Calculated properties

La<sub>3</sub>Pt<sub>3</sub>P<sub>2</sub> (Cmcm, orthorhombic) by DFT (PBEsol) => lowest q = 0 optical phonon frequency ν<sub>opt</sub> (minus sign if imaginary) 35.71 1/cm